gaseous SnH(OMe)3, name: hydridotrimethoxotin / G0W0@ωB97X-D3(BJ)//ωB97X-D3(BJ) (remark: not checked against measurements) / binding energy of occupied level 2 (counted from the highest, with levels of like energy grouped) 11.1 eV / binding energy of occupied level 3 (counted from the highest, with levels of like energy grouped) 12.0 eV / binding energy of occupied level 4 (counted from the highest, with levels of like energy grouped) 13.6 eV / binding energy of occupied level 5 (counted from the highest, with levels of like energy grouped) 14.8 eV / binding energy of occupied level 6 (counted from the highest, with levels of like energy grouped) 15.2 eV / binding energy of occupied level 7 (counted from the highest, with levels of like energy grouped) 15.8 eV
gaseous AlMe3(py), name: trimethyl(pyridine)aluminium / G0W0@ωB97X-D3(BJ)//ωB97X-D3(BJ) (remark: not checked against measurements) / binding energy of occupied level 2 (counted from the highest, with levels of like energy grouped) 10.6 eV / binding energy of occupied level 3 (counted from the highest, with levels of like energy grouped) 10.8 eV / binding energy of occupied level 4 (counted from the highest, with levels of like energy grouped) 11.6 eV / binding energy of occupied level 5 (counted from the highest, with levels of like energy grouped) 12.6 eV / binding energy of occupied level 6 (counted from the highest, with levels of like energy grouped) 13.0 eV / binding energy of occupied level 7 (counted from the highest, with levels of like energy grouped) 13.1 eV
gaseous Te(OH)2, name: dihydroxotellurium / G0W0@ωB97X-D3(BJ)//ωB97X-D3(BJ) (remark: not checked against measurements) / binding energy of occupied level 2 (counted from the highest, with levels of like energy grouped) 11.8 eV / binding energy of occupied level 3 (counted from the highest, with levels of like energy grouped) 11.9 eV / binding energy of occupied level 4 (counted from the highest, with levels of like energy grouped) 13.4 eV / binding energy of occupied level 5 (counted from the highest, with levels of like energy grouped) 13.7 eV / binding energy of occupied level 6 (counted from the highest, with levels of like energy grouped) 15.6 eV / binding energy of occupied level 7 (counted from the highest, with levels of like energy grouped) 17.2 eV
gaseous ZnEt2(NMe3), name: diethyl(trimethylamine)zinc / G0W0@ωB97X-D3(BJ)//ωB97X-D3(BJ) (remark: not checked against measurements) / binding energy of occupied level 2 (counted from the highest, with levels of like energy grouped) 8.8 eV / binding energy of occupied level 3 (counted from the highest, with levels of like energy grouped) 10.8 eV / binding energy of occupied level 4 (counted from the highest, with levels of like energy grouped) 11.5 eV / binding energy of occupied level 5 (counted from the highest, with levels of like energy grouped) 11.7 eV / binding energy of occupied level 6 (counted from the highest, with levels of like energy grouped) 11.9 eV / binding energy of occupied level 7 (counted from the highest, with levels of like energy grouped) 12.0 eV